Computed values

With SevenNet-0 (machine-learned potential), we obtain for zinc-blende AlAs (space group F-43m) (+1.5% uniaxial strain along [001]) a lowest optical phonon at the zone centre (negative if imaginary) of 285.5 cm⁻¹.
Calculations on RuLaSi₃ (space group I4mm) with DFT (LDA) yield a density of states within about 0.2 eV of the Fermi level of 0.359 states/eV per atom.
Calculations on B2 TiRu (space group Pm-3m) with DFT-r2SCAN yield a density of states within about 0.2 eV of the Fermi level of 0.225 states/eV per atom, a mean Fermi velocity of 7.495 10⁵ m/s, a Drude plasma energy (mean over directions) of 4.711 eV and a resistivity times mean free path, ρλ (mean over directions) of 16.57 10⁻¹⁶ Ω m².
Calculations on γ-titanium aluminide (space group P4/mmm) (at a pressure of 4 GPa) with DFT-PBE yield a volume of 16 Å³/atom.